compound, symmetry, system, method, remark, result
tungstenite (tungsten disulphide), "P63/mmc, #194", pair made of oxygen at the sulfur position and rhenium at the tungsten position, DFT-r2SCAN, the donor level of Re_W is probably too deep, binding energy Eb (> 0 is attractive) for O_S× + Re_W• -> (O_S–Re_W)• -0.23 eV; binding energy Eb (> 0 is attractive) for O_S× + Re_W× -> (O_S–Re_W)× -0.18 eV
CuBSeS, "Cc, #9", "(010) surface, top layer Se, then Cu", DFT-r2SCAN, -, E_CBM − ESS (lowest unoccupied surface state) 0.50 eV; mean of the two principal surface stresses (tension positive) 1.5 N/m
Ca5Zn3, "I4/mcm, #140", "(110) surface, top layer Ca4Zn2, then Zn", DFT-r2SCAN, -, work function φ 3.06 eV
Cu2MgSiSe3S, "Cm, #8", "nitrogen at the selenium position, Wyckoff position 4b at (0.12, 0.23, 0.74)", DFT-HSE06, further charges may be stable, trap level Et − Ev (0/1-) 0.47 eV; trap depth Ec − Et (0/1-) 1.75 eV